## TaNb₂Tc₃ [P4/mmm]
r²SCAN results
DOS at EF: 0.26 per eV per atom

## SrNiZn₂ [Cmcm]
r²SCAN results
DOS at EF: 0.57 per eV per atom

## Ag₂GaTeSe₄ [P1]
r²SCAN+rVV10 results
DOS at EF: 0.39 per eV per atom

## Zr₂MnAu [P4/mmm]
r²SCAN results
DOS at EF: 0.62 per eV per atom

## Ba₂Ir₂In₃Sn [Cm]
r²SCAN results
DOS at EF: 0.45 per eV per atom

## double perovskite Sr₂YIrO₆ [Fm-3m]
r²SCAN results
DOS at EF: 0.28 per eV per atom

## ZrPd₃ [Pm-3m]
r²SCAN results
DOS at EF: 0.25 per eV per atom

## YAg₂Al₃ [P6/mmm]
r²SCAN results
DOS at EF: 0.24 per eV per atom